## CH$_3$OH* → CH$_3$* + OH* on N/Ti-terminated TiN(100)
optB88-vdW//rev-vdW-DF2 results
remark: the same calculation in rev-vdW-DF2 missed its lab check
activation barrier relative to the adsorbed reactant: 1.18 eV
transition-state energy referenced to the vapor-phase reactant: 0.39 eV

## amorphous Ta$_2$O$_5$ surface bearing 4.7 OH groups per nm², MoCl5 adsorbed on a full inhibitor layer of acetic acid (bound by AcOH + OH* → C2H3O2* + H2O; 3.9 per nm²), less one molecule per cell,, 1.27 nm² cell
transition-state theory on r2SCAN+rVV10 results
remark: not checked against measurements; one patch of a glass that a learned potential made; the slab has a lower form; with estimated vibrations
Arrhenius parameter E$_a$ of molecular desorption at 400 °C: 1.73 eV
log10 of the frequency factor for molecular desorption in s⁻¹ at 400 °C: 17.3
log10 of the first-order rate constant for molecular desorption in s⁻¹ at 250 °C: 0.6
log10 of the first-order rate constant for molecular desorption in s⁻¹ at 400 °C: 4.3
log10 of the first-order rate constant for molecular desorption in s⁻¹ at 550 °C: 6.7

## Co(0001) with adsorbed CHNC
rev-vdW-DF2 results
minimum bond length from adsorbed-species carbon to surface cobalt: 1.85 Å
minimum bond length from adsorbed-species nitrogen to surface cobalt: 2.10 Å
largest C-N bond length inside the adsorbate: 1.39 Å
intramolecular C–H bond length of the adsorbed species: 1.11 Å

## adsorbate-free Ru(0001), surface Ru atom (bonded to H and 9 Ru; level with the adsorbate-free surface's top heavy atom; one of 2 alike) beside reacted BuSH (split into C4H9S (on Ru) and H (on Ru)), coverage 0.99 per nm²
RPBE ΔSCF on r2SCAN+rVV10 geometries results
remark: its lab check passed, but had no case like this; other products may be lower
Ru 3d5/2 binding energy (referenced to the Fermi level, calibrated to one measured line): 279.67 eV
ΔBE(Ru 3d5/2) vs. the substrate peak: -0.33 eV

## amorphous In-Ga-Zn oxide (In:Ga:Zn = 3:1:1), O atom (bonded to 3 In and 1 Zn; 3.85 Å from the defect) at interstitial H (charge -1; as a hydroxyl; nearest metals In at 2.6 Å, In at 2.6 Å, In at 3.2 Å, Ga at 3.3 Å and Zn at 3.7 Å)
r2SCAN results
remark: such values missed their lab check; a learned potential made the glass; metals trap two of the electrons, and in HSE06 such forms are almost never as stable as charge +1
¹⁷O quadrupolar coupling constant C_Q: 2.54 MHz
electric-field-gradient (EFG) asymmetry η: 0.72

## product-side complex on the gas-phase ligand-exchange pathway from PtCl2(CO)2 + AlH(CH3)2 to PtHCl(CO)2 + Al(CH3)2Cl, singlet
ωB97X-D3(BJ) results
relative entropy at 298 K and 1 bar (vs. separated reactants): -161.8 J/(mol K)
length of the extra chlorine-aluminum bond connecting the two reaction partners: 2.39 Å
Mayer bond order of the additional Cl–Al bond between the two reactants: 0.49
total Hirshfeld charge of the reactant 1 fragment: 0.07 e

## the reaction CH3CHCH2* → CH3CHCH* + H* on Si-terminated C54-TiSi2(111)
r2SCAN+rVV10//rev-vdW-DF2 results
remark: not checked against measurements
surface reaction energy ΔE, each adsorbate in its own cell: -0.01 eV

## gas-phase bond fission of ReOF$_5$ yielding ReOF$_4$ + F
r2SCAN-D4//ωB97X-D3(BJ) results
remark: not checked against measurements
bond cleavage energy at 0 K: 3.23 eV

## a-Si$_3$N$_4$ with 4.3 NH$_2$/nm² and 4.3 NH/nm², (cyclopentadienyl)tris(dimethylamido)hafnium adsorbed on a full inhibitor layer of hexafluoroacetylacetone (enol) (bound by Hhfac + NH2* → C5HO2F6* + NH3; 1.7 per nm²), less one molecule per cell,, 1.16 nm² cell
optB88-vdW//r2SCAN+rVV10 results
remark: not checked against measurements; one patch of a glass that a learned potential made; the slab has a lower form
energy of molecular adsorption, with negative values meaning bound: -1.40 eV

## amorphous SiO2 on amorphous InGaZnO4 (model 2), O atom (bonded to 1 Zn at 1.89 Å, 1 Mg at 1.98 Å and 1 In at 2.05 Å; bonded to the added Mg; 2.1 Å into the amorphous InGaZnO4 from the interface) at Mg on Ga's site with added H (charge 0; 4.3 Å into the amorphous InGaZnO4 from the interface) in a stack
r2SCAN ΔSCF on HSE06 geometries results
remark: atoms' shifts narrowly missed their lab check; one small model of the interface
O 1s XPS peak shift toward higher binding energy from the average position inside the amorphous InGaZnO$_4$ before the defect is introduced: -0.77 eV

## isolated Cl atom on a freestanding graphene monolayer with a single C vacancy defect
r2SCAN+rVV10 results
remark: the atom probably desorbs more easily than it passes
zero-point correction to the barrier to pass through the sheet from where it lands: 0.02 eV

## gallium zinc oxide (amorphous, 1 Ga per 1 Zn), Zn atom (neighbours O at 1.93, 2.03 and 2.09 Å; nearest metal Zn at 2.76 Å; 1.88 Å from the defect) with the most spin in its sphere at an O vacancy (charge +1; the missing O was bonded to 4 Zn; nearest metals Zn at 1.9 Å, Zn at 1.9 Å, Zn at 2.1 Å, Zn at 2.8 Å and Ga at 3.3 Å)
HSE06 on r2SCAN geometries results
remark: not checked against measurements; a learned potential made the glass; the isotropic part lacks core polarization; this form is never the stable one in HSE06
isotropic ⁶⁷Zn hyperfine coupling constant: 336 MHz
⁶⁷Zn hyperfine principal value (smallest in magnitude): 326 MHz
principal value of A(⁶⁷Zn) with the second-largest magnitude: 330 MHz
principal ⁶⁷Zn hyperfine coupling constant of largest magnitude: 353 MHz